compound & space group & functional & mean distance from Sr to its 3 nearest neighbours [Å] \\
\hline
Sr$_{2}$ZnO$_{2}$Br$_{2}$ & C2/m & DFT (r2SCAN) & 2.440 \\